Computed values

- tetragonal Ga$_4$SnSb$_2$Te in I$\bar{4}$2m: HSE06 with spin-orbit coupling where it matters, averaged at 300 K, over all directions average hole effective mass (HSE06) 0.33 m_e
- monoclinic ordered GeTe$_{0.75}$Se$_{0.25}$ in P2/c: HSE06 with spin-orbit coupling where it matters, averaged at 300 K, over all directions average hole effective mass (HSE06) 0.10 m_e